Calculations on neutral antisite Pd on the Ca sublattice in CaYRhPd in F-43m (supercell size: 32 atoms, reference: pure elements) with DFT (r2SCAN) yield a ΔE<sub>f</sub> of 0.77 eV. Calculations on InSc3O6 in Cm with HSEsol yield a calculated widest DOS gap near the Fermi level E<sub>F</sub> of 5.103 eV and a calculated energy separation between the highest filled and lowest empty states of 5.103 eV. With DFT (PBEsol), we obtain for Cl on the O site in copper aluminate spinel (site fraction 1/16) a unit cell dimension a of 8.180 Å, a mean distance between the dopant and its 4 nearest neighbours of 2.345 Å and a change in average atomic volume of 3.691 %. With WC, we obtain for the (100) surface of NbW2Mo8 in C2/m (11.2 Å film) a WF of 3.62 eV.